{"compound": "Pb2AlNbO6", "space_group": "Fm-3m", "system": "+2.4% uniaxial strain along [110], other dimensions held", "method": "GLLB-SC", "calculated band gap [eV]": 4.30}
{"compound": "GaAlAg4Y6", "space_group": "C2/m", "method": "HSE06", "calculated band gap [eV]": 0.00}
{"compound": "VSn2Ga3Ca3O14", "space_group": "P321", "system": "on the lattice of Ca3Al3Sn2VO14", "method": "PBEsol", "median energy of the optical transitions [eV]": 6.579}
{"compound": "Zn2HgMgTe4", "space_group": "Amm2", "method": "ωB97X", "calculated smallest direct gap [eV]": 5.562}